Compound & Symmetry & Functional & Remark & Average electron effective mass [m0] \\
\hline
Al$_3$BN$_2$P$_2$ & P$\bar{4}$m2 & r²SCAN & doubtful & 0.37 \\